DFT results

According to ωB97X-D3(BJ), gaseous SnMe3(acac)⁺ (doublet, cation of: (acetylacetonato)trimethyltin) has a min ∠C-Sn-O of 77 °, a largest C–Sn–O bond angle of 165 ° and an O-Sn-O bond angle of 88 °.